Calculated properties

DFT-HSE06 run on zirconium cadmium nitride Zr2CdN (P63/mmc) finished: calculated band gap = 0.00 eV